Computed values

- Mn5Al2B2 (Cmce): DFT-r2SCAN ρλ along the worst axis 51.5 ×10⁻¹⁶ Ω m²
- Ca2AuGe2 (C2/m): DFT-r2SCAN ε2^inter(3 eV) 16, ε2^inter(5 eV) 5.6